Calculated properties

r²SCAN run on strontium tantalum oxynitride (Cc) finished: shear modulus μ = 106 GPa, E-modulus = 261 GPa, Poisson's ratio (μ) = 0.23, ρ = 7.96 g cm⁻³, incompressibility K = 160 GPa, universal anisotropy factor A_U = 0.20
r²SCAN run on full-Heusler SnMnRh2 finished: Rh 4d projected DOS at the Fermi level (states/eV per Rh atom) = 0.32, Mn 3d projected DOS at the Fermi level (states/eV per Mn atom) = 0.099, Sn 5s projected DOS at the Fermi level (states/eV per Sn atom) = 0.024, Sn 5p projected DOS at the Fermi level (states/eV per Sn atom) = 0.24
r2SCAN+U run on V2In2O7 (Cm) finished: N_v at 300 K = 4.6e+19 cm⁻³, ΔE to next VB (same spin) = 0.07 eV, E_VBM − E_VBM(opposite spin) = 2.43 eV
r2SCAN+rVV10 run on K2TlGeBr5 (Cmc21) finished: avg. Bader vol. (K) = 22.5 Å³, avg. Bader vol. (Tl) = 33.4 Å³, avg. Bader vol. (Ge) = 18.6 Å³, avg. Bader vol. (Br) = 38.7 Å³